{"compound": "RbAgBi2O4", "space_group": "C2/m", "method": "r2SCAN", "formation energy [eV atom⁻¹]": -1.1}
{"compound": "TiAl35As18P18", "space_group": "Pm, No. 6", "method": "r²SCANh", "formation energy [eV atom⁻¹]": -0.7}
{"compound": "Ca2TiO4", "space_group": "I4/mmm, No. 139", "method": "r²SCAN+rVV10", "formation energy [eV atom⁻¹]": -3.4}
{"compound": "Ag2CdGeS4", "space_group": "Pmn21", "method": "r2SCAN", "formation energy [eV atom⁻¹]": -0.4}
{"compound": "GeAs2Te4", "space_group": "R3m, No. 160", "method": "r²SCAN+rVV10", "formation energy [eV atom⁻¹]": 0.0}
{"compound": "Na3GaS3", "space_group": "P21/c, No. 14", "method": "HSE06", "formation energy [eV atom⁻¹]": -1.2}
{"compound": "ZnWN2", "space_group": "P63/mmc, No. 194", "method": "r2SCAN", "formation energy [eV atom⁻¹]": -0.4}
{"compound": "Bi3SeBr7", "space_group": "P3m1, No. 156", "method": "r²SCAN+rVV10", "formation energy [eV atom⁻¹]": -0.8}
{"compound": "Cs4BaI6", "space_group": "R-3c, No. 167", "method": "r²SCAN+rVV10", "formation energy [eV atom⁻¹]": -1.9}
{"compound": "Ca7BeTi8Te8O48", "space_group": "P312, No. 149", "method": "HSEsol", "formation energy [eV atom⁻¹]": -2.3}
{"compound": "In2SnO5", "space_group": "Pnma", "method": "r2SCAN", "formation energy [eV atom⁻¹]": -1.8}
{"compound": "ordered Hf0.5Ti1.5Sb", "space_group": "I4mm, No. 107", "method": "r2SCAN", "formation energy [eV atom⁻¹]": -0.5}
{"compound": "Hf4PdC3", "space_group": "R-3m", "method": "HSE06", "formation energy [eV atom⁻¹]": -0.9}
{"compound": "AgZn2InPo4", "space_group": "I-42m, No. 121", "method": "HSE06", "formation energy [eV atom⁻¹]": -0.3}
{"compound": "AgPd2F5", "space_group": "C2/m, No. 12", "method": "r²SCAN+rVV10", "formation energy [eV atom⁻¹]": -1.3}
{"compound": "TcMn4Ge3", "space_group": "P-31m, No. 162", "method": "r2SCAN", "formation energy [eV atom⁻¹]": -0.2}
{"compound": "Bi3InS6", "space_group": "P21/m", "method": "optB86b-vdW", "formation energy [eV atom⁻¹]": -0.4}
{"compound": "CoTiO3", "space_group": "R3c", "method": "r2SCAN", "formation energy [eV atom⁻¹]": -2.5, "expt.": "CoTiO3 (R-3): formation enthalpy = -1207 kJ/mol, or -2.5027 eV/atom (298 K)"}
{"compound": "PbAc4Te3", "space_group": "I4/mmm, No. 139", "method": "r²SCAN+rVV10", "formation energy [eV atom⁻¹]": -1.6}
{"compound": "YSb3Se6", "space_group": "P21/m", "method": "r²SCAN+rVV10", "formation energy [eV atom⁻¹]": -0.8}
{"compound": "Pr5As4Te", "space_group": "Immm, No. 71", "method": "r2SCAN", "formation energy [eV atom⁻¹]": -1.8}
{"compound": "Ca5MgO6", "space_group": "C2/m, No. 12", "method": "r2SCAN", "formation energy [eV atom⁻¹]": -3.1}
{"compound": "γ-tantalum oxynitride", "method": "r2SCAN", "formation energy [eV atom⁻¹]": -2.1}
{"compound": "cubic Laves phase TmAl2", "method": "r2SCAN", "formation energy [eV atom⁻¹]": -0.6}